[r²SCAN] an O vacancy with added 2 H near the interface of Al2O3 on Al0.25Ga0.75N(0001), 0.8 Å into the amorphous Al2O3 from interface 1, the Ga face, (0001), of Al0.25Ga0.75N against Al2O3 (remark: one site in one model; shallow levels aren't counted; the passivant doesn't stay bonded at the defect; includes a wider rearrangement of the stack; its depth differs with its charge): lowest-energy charge state with the Fermi level at the Al0.25Ga0.75N valence band edge = 4 e, stable defect charge state at EF = EC of Al0.25Ga0.75N = 0.00 e
[HSE] H interstitial near SiO2 on both polar faces of Al0.25Ga0.75N, amorphous SiO2 on Al0.25Ga0.75N(0001) (metal polarity), interface 1, 1.5 Å into the SiO2, with 1 O bond(s) at charge +1 and 1 Ga bond(s) at charge -1 (remark: one site in one model; shallow levels aren't counted): lowest-energy charge state with the Fermi level at the Al0.25Ga0.75N valence band edge = 1 e, stable defect charge state at EF = EC of Al0.25Ga0.75N = -1 e
[TASK] Si replacing a dangling-bond Al atom whose three back-bonds go to N, near the Si3N4/Al0.25Ga0.75N interface on the polar faces of Al0.25Ga0.75N, 0.7 Å into Al0.25Ga0.75N from its metal-face (0001) plane, which forms interface 1 with Si3N4 (remark: one site in one model; shallow levels aren't counted; the defect moves or rebonds away from this site): lowest-energy charge state with the Fermi level at the Al0.25Ga0.75N valence band edge = 2 e, stable defect charge state at EF = EC of Al0.25Ga0.75N = 0.00 e